First-principles data

| Crystal | Symmetry | System | Theory | Result |
|---|---|---|---|---|
| FeRuCaP₂ | I4̄m2, no. 119 | - | MS-B86bl | density of states N(E) averaged over approximately EF ± 0.2 eV 0.349 states/eV per atom |
| CaSrZn2Sn2 | P-3m1 | on the lattice of BaSrZn2Sn2 | vdW-DF3-opt2 | density of states N(E) averaged over approximately EF ± 0.2 eV 0.308 states/eV per atom |
| Pt₃W | Pm3̄n, no. 223 | - | TPSS | density of states N(E) averaged over approximately EF ± 0.2 eV 0.337 states/eV per atom |
| Ir₃UB₂ | P6/mmm, no. 191 | uniaxial strain ε = +1% along [0001] | PBEsol | density of states N(E) averaged over approximately EF ± 0.2 eV 1.156 states/eV per atom; spin polarization ratio near the Fermi energy 75.27 %; highest spin magnetic moment among all atomic sites 1.782 μ_B; E_strain 0.790 meV atom⁻¹; uniaxial stress (+ tensile, − compressive) 2.201 GPa |
| Ag2HgSbTe4 | I-42m | - | BEEF-vdW | density of states N(E) averaged over approximately EF ± 0.2 eV 0.463 states/eV per atom |
| Sc₄O₃ | I4/mmm, no. 139 | keeping the Y₄O₃ lattice | WC | density of states N(E) averaged over approximately EF ± 0.2 eV 0.821 states/eV per atom |
| Sn₄CuPd | P4/mmm, no. 123 | - | HSE06 | density of states N(E) averaged over approximately EF ± 0.2 eV 0.329 states/eV per atom |
| Ag₃Cu₂Pd₂ | Cm, no. 8 | biaxial ε∥ = +3%, (010) plane | r2SCAN | density of states N(E) averaged over approximately EF ± 0.2 eV 0.285 states/eV per atom; E_strain 2.731 meV atom⁻¹; avg. in-plane stress (+ = tension) 0.750 GPa |